Simulation summary

r²SCAN predicts that the (110) surface of ThGe2 (space group I41/amd) (4.3 Å film) has a mean nearest-neighbour (NN) spacing of 2.731 Å, a z_max − z_min of the slab's atomic positions of 3.095 Å and a minimum nearest-neighbour distance of 2.523 Å.